Computed values

Ge impurity at the fcc-Cu Σ13(320)[001] STGB, solute swapped for a Cu atom 1.3 Å from the plane of the boundary, one per 0.69 nm² of boundary area | r2SCAN meta-GGA (remark: this method missed its lab check) | segregation energy from a substitutional site in bulk Cu (negative if bound) -0.12 eV